First-principles data

Within PBE+D3, a neutral selenium vacancy defect (site 2 of 2) in 3R-InSe (28-atom cell, In-rich) (remark: doubtful: it includes the strain energy of another functional's geometry) is found to have a defect formation enthalpy ΔHf of 0.99 eV.
Within DFT (r2SCAN), silicon-site arsenic in monoclinic Y₂AlSi₂ [No. 12] (1 in 14) is found to have a substitutional energy of -0.87 eV.
Within DFT (PBEsol), the (11-20) trigonal ordered In₀.₅Ga₀.₅P₀.₅As₀.₅ surface [No. 156] (4.1 Å film) is found to have an E_vac − E_VBM of 5.54 eV.
Within vdW-DF-cx, the (0001) β-Si₃N₄ surface (4.4 Å film) (remark: doubtful: it includes the strain energy of another functional's geometry) is found to have a surface energy σ of 3.28 J m-2. In the lab, Si3N4 (phase not stated) shows a mean surface energy of 1.8 J/m² (clean powder).
orthorhombic ordered In₀.₈Ga₀.₂Sb [No. 44] was studied in PET-MAD-S 1.6 (machine-learned potential) (remark: without LO-TO splitting), where its highest-frequency Γ mode without LO–TO splitting equals 201 cm^-1.
A neutral Si vacancy (site 2 of 2) in GeSi5N8 [I-4] (28-atom cell) was studied in DFT (r2SCAN), where its computed largest Eg near the Fermi energy equals 2.591 eV and its computed E_LUMO − E_HOMO equals 0.406 eV.
Within DFT (PBEsol), the (100) orthorhombic ordered PtGe₀.₅Si₀.₅ surface [No. 31] (3.6 Å film) is found to have a surface energy σ of 1.13 J m-2.
Within DFT (PBE), the (11-20) hexagonal NbMoN₂ surface [No. 187] (4.3 Å film) is found to have a density of states N(E) averaged over approximately EF ± 0.2 eV of 0.610 states/eV per atom.
A neutral sulfur vacancy defect in O1-LiTiS₂ (36-atom cell) was studied in RPBE, where its density of states N(E) averaged over approximately EF ± 0.4 eV equals 0.459 states/eV per atom.
A 2D slab of monoclinic ordered GaSe₀.₅S₀.₅ [No. 8] (1 layer) was studied in PBE0@PBE, where its E_vac − E_VBM equals 6.88 eV.
Within DFT (PBEsol), In substituting for Si (site 3 of 9) in GeSi9 [Cm] (1 in 27) is found to have a computed E_LUMO − E_HOMO of 0.000 eV.
A sheet of BN [P-6m2] (1 layer) was studied in revPBE, where its E_vac − E_CBM equals 1.10 eV. As measured, BN (cubic, F-43m) has an electron affinity of -0.3 eV.
Within PET-MAD-S 1.6 (machine-learned potential), a neutral germanium vacancy defect (site 4 of 6) in trigonal Ge₃C [No. 156] (32-atom cell, C-rich) is found to have a defect formation enthalpy ΔHf of 1.49 eV.
Within DFT (LDA), a sheet of WTe2 is found to have an E_vac − E_VBM of 4.98 eV.
A sheet of 2H-TaS2 [P63/mmc] (1 layer) was studied in optB86b-vdW, where its density of states N(E) averaged over approximately EF ± 0.2 eV equals 0.754 states/eV per atom.
Within r²SCAN+rVV10, monoclinic FeMoSi₂ [No. 4] is found to have a density of states N(E) averaged over approximately EF ± 0.2 eV of 0.549 states/eV per atom, a spin polarisation near the Fermi level of -35.11 % and a maximum site-projected spin moment of 1.827 Bohr magnetons.